DFT results

removal of the CH3CH(CH3)NCHCHNC(CH3)CH3 ligand from adsorbed Ni(CH3CH(CH3)NCHCHNC(CH3)CH3) on Ni(111) to form Ni* + CH3CH(CH3)NCHCHNC(CH3)CH3* by optB88-vdW//rev-vdW-DF2 (remark: the same calculation in rev-vdW-DF2 missed its lab check; DFT didn't follow the whole path) => activation barrier relative to the adsorbed reactant 0.77 eV